Formula & Space group & Method & Result \\
\hline
VO3 & C2/m & r²SCAN+rVV10 & vanadium phonon band centre 363 cm⁻¹; oxygen phonon band centre 430 cm⁻¹ \\
CuCo4InSe8 & F-43m & DFT-r2SCAN & copper phonon band centre 115 cm⁻¹; cobalt phonon band centre 240 cm⁻¹; indium phonon band centre 138 cm⁻¹; selenium phonon band centre 178 cm⁻¹ \\
PtCu3 & Pm-3m & DFT-r2SCAN & platinum phonon band centre 116 cm⁻¹; copper phonon band centre 170 cm⁻¹ \\
strontium pyrovanadate & P-1 & DFT-r2SCAN & strontium phonon band centre 132 cm⁻¹; vanadium phonon band centre 397 cm⁻¹; oxygen phonon band centre 426 cm⁻¹ \\
MnAl2Te4 & I-42m & r²SCAN+rVV10 & manganese phonon band centre 158 cm⁻¹; aluminum phonon band centre 275 cm⁻¹; tellurium phonon band centre 102 cm⁻¹ \\
Rh3InSnSe2 & R-3m & DFT-r2SCAN & rhodium phonon band centre 146 cm⁻¹; indium phonon band centre 106 cm⁻¹; tin phonon band centre 102 cm⁻¹; selenium phonon band centre 191 cm⁻¹ \\
CuGaAlO4 & P4122 & DFT-r2SCAN & copper phonon band centre 215 cm⁻¹; gallium phonon band centre 248 cm⁻¹; aluminum phonon band centre 413 cm⁻¹; oxygen phonon band centre 487 cm⁻¹ \\
SrHf4(PO4)6 & R-3 & DFT-r2SCAN & strontium phonon band centre 100 cm⁻¹; hafnium phonon band centre 164 cm⁻¹; phosphorus phonon band centre 662 cm⁻¹; oxygen phonon band centre 509 cm⁻¹ \\